Ca6La4Fe4Nb4As3PN12S2 (Amm2) was studied in GGA-PBEsol, where its density equals 5.54 g/cm³, its energy above competing phases equals 45 meV/atom and its states at Fermi level equals 0.24 per eV per atom.

Within r2SCAN+rVV10, Ta2Bi2O (I4/mmm) is found to have a density of 12.17 g/cm³, an energy above competing phases of 174 meV/atom, a cohesive energy of 5.65 eV/atom and a states at Fermi level of 0.51 per eV per atom.

Within OFR2, FeSi2 (P4/mmm) is found to have a density of 5.07 g/cm³ and a states at Fermi level of 0.36 per eV per atom. When it is measured, the density is 4.74 g/cm³ (tetragonal, 298 K).

Within r2SCAN+rVV10, Mo2O5 (P2_1/c) is found to have a density of 5.57 g/cm³, a cohesive energy of 5.85 eV/atom and a states at Fermi level of 0.255 per eV per atom.